formula	symmetry	theory	result
Ba-Ag-Al compound BaAg2Al3	P6/mmm	r2SCAN	bare Drude plasma energy 5.09 eV; minimum principal-axis bare plasma energy ħω_p,min 4.99 eV; ħω of the lowest plasmon 11.23 eV; −ε1/ε2 at 633 nm 0.46; solar absorptivity of the opaque material 36 %; T_lum (film thickness 10 nm) 25 %
Ir2Al5	Cccm	r2SCAN	bare Drude plasma energy 4.61 eV; minimum principal-axis bare plasma energy ħω_p,min 3.01 eV; ħω of the lowest plasmon 19.51 eV; solar absorptivity of the opaque material 47 %; T_lum (film thickness 10 nm) 25 %; width of the hyperbolic frequency range 0.00 eV
lanthanum copper silver arsenide (La2Cu3AgAs4)	P-4m2	r2SCAN	bare Drude plasma energy 3.94 eV; minimum principal-axis bare plasma energy ħω_p,min 0.89 eV; ħω of the lowest plasmon 14.10 eV; solar absorptivity of the opaque material 48 %; T_lum (film thickness 10 nm) 22 %; width of the hyperbolic frequency range 0.55 eV
La-Ir-Ga-Al compound La2Ir4Ga3Al	P-4m2	r2SCAN	bare Drude plasma energy 3.79 eV; minimum principal-axis bare plasma energy ħω_p,min 3.30 eV; ħω of the lowest plasmon 14.14 eV; solar absorptivity of the opaque material 43 %; T_lum (film thickness 10 nm) 20 %; width of the hyperbolic frequency range 0.00 eV